Calculated properties

With r²SCAN, we obtain for CsKBr2 in P-3m1 a minimum optical phonon frequency ω_min at the Γ point (imaginary modes negative) of 53.61 cm-1.